{"compound": "Ir2AgGa", "space_group": "P4/mmm", "method": "r²SCAN", "magnetic moment per atom [μB/atom]": 0.0}
{"compound": "γ-Nb4N3", "method": "r²SCAN", "magnetic moment per atom [μB/atom]": 0.0}
{"compound": "CsYP4O12", "space_group": "C2/c", "method": "r2SCAN+rVV10", "magnetic moment per atom [μB/atom]": 0.0}
{"compound": "Ba2Cu2O5", "space_group": "Pna21, No. 33", "method": "r2SCAN+U", "magnetic moment per atom [μB/atom]": 0.0}
{"compound": "Rb3Nb(O2)4", "space_group": "I-42m, No. 121", "method": "r²SCAN", "magnetic moment per atom [μB/atom]": 0.0}
{"compound": "ZnMn2Te4", "space_group": "Fd-3m, No. 227", "method": "r²SCAN", "magnetic moment per atom [μB/atom]": 1.1}
{"compound": "Ge2AsTe3", "space_group": "Immm", "method": "r2SCAN+rVV10", "magnetic moment per atom [μB/atom]": 0.0}
{"compound": "Sc4Ni2In5", "space_group": "P2/m, No. 10", "method": "r²SCAN", "magnetic moment per atom [μB/atom]": 0.0}
{"compound": "Gd3MgO", "space_group": "Pm-3m", "method": "r²SCAN", "magnetic moment per atom [μB/atom]": 0.0}
{"compound": "Co2ZnSi", "space_group": "Fm-3m, No. 225", "method": "r²SCAN", "magnetic moment per atom [μB/atom]": 0.0}
{"compound": "Pt2InGa", "space_group": "Pmmn, No. 59", "method": "r²SCAN", "magnetic moment per atom [μB/atom]": 0.0}
{"compound": "Ti4ON", "space_group": "P2/m, No. 10", "method": "r²SCAN", "magnetic moment per atom [μB/atom]": 0.0}
{"compound": "YFe2Ge2", "space_group": "I4/mmm", "method": "revTPSS", "magnetic moment per atom [μB/atom]": 0.0}
{"compound": "Sr3LaTa3O12", "space_group": "R3m, No. 160", "method": "HSE", "magnetic moment per atom [μB/atom]": 0.0}
{"compound": "Mg5OS4", "space_group": "I-4m2, No. 119", "method": "r²SCAN", "magnetic moment per atom [μB/atom]": 0.0}
{"compound": "Ba6Ag2Zn", "space_group": "Fmmm", "method": "r²SCAN", "magnetic moment per atom [μB/atom]": 0.0}